{"compound": "triclinic Mg4SnGeSi2O12", "space_group": "#1", "method": "PBEsol", "remark": "doubtful: the cell and its end members may not have kept one structure", "Mg2GeSiO6–Mg2SnSiO6 mixing energy (Cc endmembers as reference) [meV atom⁻¹]": 12.87}